Simulation summary

With DFT (r2SCAN), we obtain for Ru4ReV3Ge2 (R-3m) a volume of 13.4 Å³/atom.